Computed values

Task: estimate the DFT-PBE result for the (11-20) surface of AlTaCSi (space group R3m) (4.6 Å film).
Answer: surface energy γ 1.93 J/m2

Q: What does DFT-PBE give for a (112̄0)-oriented Ge₃Si₂Sn surface (space group P3m1) (H-terminated 8.1 Å slab)?
A: The VBM depth below vacuum is 4.54 eV.

Q: What does DFT-PBE give for rock-salt strontium telluride?
A: The Γ-point frequency of the computational cell's topmost phonon branch is 118.7 cm⁻¹.

Task: estimate the DFT-PBE result for a Zn-on-Tl substitution (Zn(Tl)) in Tl₃AsSe₃ (thallium arsenic selenide) (space group R3m) (substituted fraction x = 1/12).
Answer: computed widest DOS gap near the Fermi level EF 0.882 eV and computed HOMO-LUMO gap 0.000 eV
Experiment gives undoped Tl3AsSe3 (R3m) a band gap of 1.3 eV.